Formula & Case & Theory & Remark & Core-level Ta 4f7/2 binding-energy shift (relative to the substrate's own line) [eV] & Initial-state part of the Ta 4f7/2 shift (relative to the substrate's own line) [eV] & Final-state (screening) part of the Ta 4f7/2 shift (relative to the substrate's own line) [eV] \\
\hline
clean (100) facet of the cubic polymorph of TaN (distorted structure) & surface Ta atom (bonded to 5 N, and to C of the adsorbate; 2.6 Å below the adsorbate-free surface's top heavy atom) beside reacted CF (split into C (on N and Ta) and F (on Ta)), adsorbed at an areal density of 0.65/nm² & r2SCAN ΔSCF on r2SCAN+rVV10 geometries & its lab check passed, but had no case like this; the thin slab distorts; the surface is metastable, as it has a lower form; the slab is probably too thin, so it may be 0.4 eV off; other products may be lower & -0.60 & -0.86 & 0.26 \\